formula  symmetry  theory  mean density of states in a window of roughly ±0.2 eV centred on EF [states/eV per atom]
TeO2  P42/mnm  r2SCAN meta-GGA  0.033